Simulation summary

Formula	Space group	System	Method	Remark	Result
α-cristobalite SiO₂ (101) with silanol number αOH = 4.9 nm⁻² (single silanols)	-	In atom (bonded to 3 I, and to O of the surface) of intact adsorbed InI3, adsorbed at an areal density of 0.61/nm²	HSE06 ΔSCF on r2SCAN+rVV10 geometries	its lab check passed, but had no case like this; its calibration, in a metal, may not carry over	In 3d5/2 core ionization energy (relative to the vacuum level of the surface with no adsorbate, calibrated using one experimental peak) 451.39 eV
a-In-Ga-O (cation ratio In:Ga = 3:1)	-	In atom (bonded to 6 O; 2.54 Å from the defect) at interstitial H (charge +1; as a hydroxyl; nearest metals In at 2.5 Å, In at 2.7 Å, In at 2.9 Å, In at 3.0 Å and In at 3.1 Å)	DFT-r2SCAN	not checked against measurements; a learned potential made the glass; without the cell's charged background, about 0.2 eV higher per unit of positive charge; with the core hole its sign may differ	initial-state indium 1s core-electron binding energy minus its mean value in the film without defects 0.80 eV; initial-state ΔBE(In 1s) vs. the same atom without the defect 0.41 eV
P vacancy point defect near the junction of InP(001) and In₀.₅Ga₀.₅As lattice-coherent with it in the plane	-	depth 8.2 Å in InP from interface 1, 4 In nearest neighbours	DFT-r2SCAN	one site in one model; one charge is only metastable; the same calculation in HSE06 missed its lab check	+1/0 CTL relative to the In₀.₅Ga₀.₅As VBM 0.40 eV; +1/-1 CTL relative to the In₀.₅Ga₀.₅As VBM 0.33 eV; 0/-1 CTL relative to the In₀.₅Ga₀.₅As VBM 0.26 eV
ordered Hf₀.₅Zr₀.₅O₂	Pc	S_O defect, at an O site coordinated by 2 Hf and 1 Zr (mean distance 2.11 Å), magnetic moment 0 μB in charge state +2 and 1 μB in charge state +1, metastable configuration in charge state +1	DD-r2SCAN	a lower electronic state was found; one charge is never the lowest (negative U); the carrier changes its orbital on the way; one vibration describes it poorly; the host also self-traps holes; such barriers missed their lab check, and real ones can be far lower	classical barrier to hole trapping by the defect in charge state +1, from configuration-coordinate curves 0.00 eV; activation barrier for capture of a hole at charge +1, Marcus model 0.00 eV
(1̄11) surface of monoclinic HfO₂, originally clean, then Cl-substituted (O replaced by 2 Cl, 0.8 per nm²)	-	recoil ejection of HfCl2 from the surface, whole-group outward normal kick of HfCl₂ (shared ligands counted), surface bonds 5 Hf-O + 3 Cl-Hf, Hf depth 1.77 Å below the highest atom, 1.31 nm² cell at 0 K	r2SCAN molecular dynamics	not checked against measurements; may be off, as the trajectory didn't conserve energy well	estimated outward translational kinetic energy of emitted HfCl₂O far from the surface, given a recoil of 17.1 eV 0.05 eV
bilayer of BiTeBr (Te-Bi-Br from the bottom) sliding from AbC AbC to AbC BcA stacking	-	site letters run upward through the stack, cations lowercase and anions uppercase	HSE06-D3(BJ) on r2SCAN+rVV10 geometries	not checked against measurements	change in electrostatic potential difference across the slab (vacuum above minus vacuum below) 23.5 mV; switchable 2D sheet polarization (half the size of the change in dipole per area normal to the plane) 0.104 pC/m
a-In-Zn-O (cation ratio In:Zn = 1:2)	-	O atom (bonded to 1 In and 3 Zn; 2.85 Å from the defect) at an O vacancy holding one H (charge -1; as H on metal; the missing O was bonded to 1 In and 3 Zn; nearest metals Zn at 1.9 Å, Zn at 2.1 Å, In at 2.3 Å, Zn at 2.4 Å and Zn at 2.8 Å)	DFT-r2SCAN	not checked against measurements; a learned potential made the glass; it may ionize in a larger cell; metals trap two of the electrons, and in HSE06 such forms are almost never as stable as charge +1; without the cell's charged background, about 0.2 eV higher per unit of positive charge; with the core hole its sign may differ	initial-state oxygen 1s core-electron binding energy minus its mean value in the film without defects -0.09 eV; initial-state ΔBE(O 1s) vs. the same atom without the defect -0.09 eV
zinc-blende GaP	F4̄3m	Hf_Ga defect, charge +1, atom: Ga with 4 P at 2.35 to 2.39 Å, 3.9 Å from the defect	HSE06 ΔSCF on r2SCAN geometries	such values missed their lab check, which had only other elements; one k-point can split like atoms by about 0.3 eV	ΔBE(Ga 2p) vs. defect-free bulk 0.35 eV
I adatom on Ru(0001) with a preadsorbed methylcyclopentadienyl coverage of 1.9 nm⁻²	-	periodic surface cell of 1.59 square nanometres	RPBE//rev-vdW-DF2	the same calculation in rev-vdW-DF2 missed its lab check on clean surfaces; the clean surface's cell may differ in width	ΔΔE_ads vs. clean surface (positive = weaker binding) 0.11 eV
zinc-blende GaAs	F-43m	Na on Ga's site, net spin 0 μB at charge 0 and 1 μB at charge -1	HISS	the spin is unsure; may be a broken-symmetry spin state	configuration coordinate displacement ΔQ for the 0/-1 transition 4.63 amu^½ Å; max. atomic displacement, 0/-1 0.40 Å
bare Au(111) substrate	-	ordered monolayer of the phosphonic acid C11H23O3P (R-PO(OH)2 → RPO3H* + ½ H2, R = undec-10-enyl), surface density 3.43 molecules per nm², 1 in each cell	BEEF-vdW on rev-vdW-DF2 geometries	this kind of calculation missed its lab check; such changes were mostly too negative; without the herringbone reconstruction	work-function modification Δϕ due to the coating -0.42 eV
ligand-exchange pathway from Co(CH₂CHCH₂)(CO)₃ + Al(C₂H₅)₃ to Co(C₂H₅)(CO)₃ + Al(CH₂CHCH₂)(C₂H₅)₂ in the gas phase	-	-	ωB97M-V//ωB97X-D3(BJ)	not checked against measurements; a lower saddle may exist	298 K enthalpy of the transition structure for elementary step 2 of 2 on the singlet PES relative to infinitely separated reactants 46.1 kJ/mol
wurtzite GaN	P6₃mc	Moᵢ defect, +1 charge state, S = 1/2, near-C3v symmetry	DFT-HSE06	-	net spin magnetization summed over all Ga sites 0.05 electrons; net spin magnetization summed over all Mo sites 0.78 electrons; net spin magnetization summed over all N sites 0.18 electrons
α-Al2O3	R-3c	In on Al's site, net spin 1 μB at charge +1 and 0 μB at charge 0	DD-r2SCAN	from an extrapolated curve; such values missed their lab check	lattice relaxation energy in charge state +1, starting from the relaxed structure of charge state 0 1.31 eV; Huang–Rhys factor S for relaxation in charge state +1 from the geometry of charge state 0 21
HCOOH* dissociation to CHOH* + O* on (CH₃)₃CN/Mo(110) with 1.7 (CH₃)₃CN species/nm²	-	periodic surface cell of 1.75 square nanometres	harmonic transition-state theory on optB88-vdW//rev-vdW-DF2	the same calculation in rev-vdW-DF2 missed its lab check on clean surfaces' barriers	base-10 logarithm of the forward reaction rate constant in s⁻¹ at 200 °C 9.2; base-10 logarithm of the forward reaction rate constant in s⁻¹ at 300 °C 9.9; base-10 logarithm of the forward reaction rate constant in s⁻¹ at 400 °C 10.4; log10 of the backward rate constant in site⁻¹ s⁻¹ at 300 °C and unit coverages -1.2
a-In-Zn-O (cation ratio In:Zn = 5:1)	-	O atom (of a hydroxyl; neighbours In at 2.26 Å (which has 5 O), In at 2.26 Å (6 O), In at 2.30 Å (5 O); H at 1.020 Å; 1.02 Å from the defect) at interstitial H (charge +1; as a hydroxyl; nearest metals In at 2.6 Å, In at 2.6 Å, In at 2.6 Å, In at 2.8 Å and Zn at 2.8 Å)	r2SCAN with a full core hole	such values missed their lab check; a learned potential made the glass; includes a lasting rearrangement of the glass	chemical shift of the O K absorption edge onset vs. the same atom with the defect absent 1.72 eV; shift of the intensity-weighted mean energy of the O K-edge absorption vs. the same atom with the defect absent 1.19 eV
amorphous multicomponent oxide with In, Ga and Zn cations in a mole ratio of 1:4:1	-	In atom (bonded to 5 O; 3.27 Å from the defect) at an O vacancy holding one H (charge -1; as H on metal; the missing O was bonded to 3 Ga; nearest metals Ga at 1.6 Å, Ga at 1.7 Å, Ga at 2.1 Å, Ga at 3.4 Å and Ga at 3.5 Å)	LAK on r2SCAN geometries	such values missed their lab check, which had only other elements; a learned potential made the glass; metals trap two of the electrons, and in HSE06 such forms are almost never as stable as charge +1	¹¹⁵In quadrupolar coupling constant C_Q -306 MHz
a-Ga-Zn-O (cation ratio Ga:Zn = 1:2)	-	O atom (of those within 4 Å) whose 1s level changes most at an O vacancy (charge +2)	HSE06 on r2SCAN geometries	such values missed their lab check; a learned potential made the glass; most sites include a lasting rearrangement of the glass	31-site mean of the magnitude of C_Q = eQV_zz/h for O-17 4.10 MHz; minimum magnitude of the ¹⁷O quadrupolar coupling constant C_Q over 31 sites 1.41 MHz; highest absolute value of C_Q(¹⁷O) across 31 sites 6.56 MHz; SD (1σ) of abs(C_Q) for ¹⁷O over 31 sites 1.43 MHz; mean absolute nuclear quadrupole coupling constant C_Q of oxygen-17 across the 5 sites bonded to 2 gallium and 1 zinc neighbours 5.87 MHz; mean absolute nuclear quadrupole coupling constant C_Q of oxygen-17 across the 4 sites bonded to 2 gallium and 2 zinc neighbours 3.20 MHz
Si₂Cl₆(ads) → SiCl₂SiCl₃(ads) + Cl(ads) on NiSi₂(111) (Si termination, Si precoverage 15.6 nm⁻²)	-	periodic surface cell of 1.15 square nanometres	harmonic transition-state theory on rev-vdW-DF2	this method missed its lab check on clean surfaces' barriers; may be too fast, as any rise to the separated fragments isn't counted	base-10 logarithm of the forward reaction rate constant in s⁻¹ at 200 °C 6.5; base-10 logarithm of the forward reaction rate constant in s⁻¹ at 300 °C 7.5; base-10 logarithm of the forward reaction rate constant in s⁻¹ at 400 °C 8.2; reactive sticking coefficient at 300 °C (log10) -6.0
monoclinic ZrO₂	P2₁/c	Y_Zr-Y_Zr pair, charge -1, spin 1/2, about C1 symmetry, nucleus: Y with 7 O at 2.18 to 2.34 Å, part of the defect, 2.34 Å from the atom with the most spin	DD-PBE0 on HSE06 geometries	this charge is never the stable one; the isotropic part lacks core polarization	⁸⁹Y isotropic hyperfine coupling constant 4.19 MHz; anisotropic ⁸⁹Y hyperfine parameter b (A∥ = a + 2b) 0.12 MHz
GaF3(01-12) at its fivefold site	-	reaction Ga* + 3 F* + SiBr4(g) → Ga vacancy + GaF2Br(g) + SiFBr3(g) at a top Ga atom (originally bonded to 5 F), 2.01 nm² cell	RPBE//r2SCAN+rVV10	r2SCAN+rVV10 missed its lab check on which materials etch	net reaction energy per atom removed 1.27 eV
CoCl₂(101̄4) with an extra CoCl₂ formula unit	-	reaction CoH2* → CoH2(g) at the added Co atom (originally bonded to 4 Cl), in-plane supercell area: 1.49 nm2	RPBE//r2SCAN+rVV10	not checked against measurements; a state may be metastable; another spin state is close in energy; its electronic state is in doubt	desorption energy of the volatile etch product 1.91 eV
a-In-Ga-O (cation ratio In:Ga = 1:2)	-	O atom (bonded to 3 In and 1 Ga; to 2 In and 1 Ga without the defect; 2.84 Å from the defect) at an O vacancy with one H 3.6 Å away (charge -1; as H on metal; the missing O was bonded to 1 In and 2 Ga; the metals nearest to the vacant site are In at 1.5 Å, Ga at 1.7 Å, In at 2.5 Å, Ga at 3.0 Å and Ga at 3.3 Å)	LAK on r2SCAN geometries	such values missed their lab check; a learned potential made the glass; metals trap two of the electrons, and in HSE06 such forms are almost never as stable as charge +1	¹⁷O C_Q -1.50 MHz
4H-SiC	-	Ti_Si-Nᵢ pair, 4H polytype, charge +2, Cs symmetry, atom: the defect's N, with 1 C, 1 Si and 1 Ti as neighbours	DFT-r2SCAN	-	largest wavenumber from the one-atom partial Hessian (rest of the lattice frozen) 1092 cm^-1; Einstein-oscillator wavenumber ν̃_E for one atom vibrating along its second-stiffest axis in an otherwise rigid lattice 531 cm^-1; lowest principal Einstein frequency of the atom with the rest of the lattice held fixed 332 cm^-1